Computed values

When GaRu2Al [Fm-3m] is calculated with LDA, the density of states within about 0.2 eV of the Fermi energy is 0.800 states/eV per atom and the average band velocity magnitude at EF is 5.157 10⁵ m/s.
We ran PBE on marcasite-type nickel diantimonide ((001) biaxial strain, ε = +2.4%) and found that its density of states within about 0.2 eV of the Fermi energy is 0.486 states/eV per atom and its average in-plane normal stress (+ tensile, − compressive) is 2.974 GPa.